Computed values

When the gas-phase dissociation W(CO)4(N2) → W(CO)3(N2) + CO is calculated with PBE0-D3(BJ)//ωB97X-D3(BJ) (remark: not checked against measurements), the 0 K bond dissociation energy is 2.00 eV.
We ran PBE0-D3(BJ)//ωB97X-D3(BJ) on the gas-phase dissociation BMe2(NMe3) → BMe2 + NMe3 (remark: not checked against measurements) and found that its 0 K bond dissociation energy is 1.04 eV.